According to PBEsol, the band of the torsion of OH bonded to Si (one mode per cell) at the reacting site after the step O-H* + SiMe3(NMe2) → O-SiMe3* + HNMe2 on hydroxylated α-quartz SiO₂(0001) with 9.7 geminal Si–OH per nm² (1.4 nm² per periodic cell) (remark: such values missed their lab check in r2SCAN+rVV10; the product may have lower forms; less sure, as it couples to atoms that were held) has a wave number (harmonic) of 812 cm^-1.